At the LAK on r2SCAN geometries level, an O atom (bonded to 2 Ga and 1 Zn; 3.84 Å from the defect) at an O vacancy holding one H (charge -1; as H on metal; the missing O was bonded to 2 Ga and 1 Zn; nearest metals Ga at 1.7 Å, Ga at 1.8 Å, Zn at 3.1 Å, Zn at 3.3 Å and In at 3.4 Å) in amorphous InGaZnO4 of low density (5.24 g/cm³) (remark: such values missed their lab check; a learned potential made the glass; metals trap two of the electrons, and in HSE06 such forms are almost never as stable as charge +1) shows a quadrupole coupling C_Q of ¹⁷O of 4.69 MHz.
At the HSE06 on r2SCAN geometries level, an O atom (bonded to 3 In and 1 Ga; 3.30 Å from the defect) at an O vacancy (charge +2; the missing O was bonded to 3 In; nearest metals In at 2.3 Å, In at 2.4 Å, In at 2.5 Å, In at 2.8 Å and Ga at 3.7 Å) in non-crystalline In-Ga oxide of metal composition In:Ga = 3:1 (remark: such values missed their lab check; a learned potential made the glass) shows a quadrupole coupling C_Q of ¹⁷O of -2.10 MHz.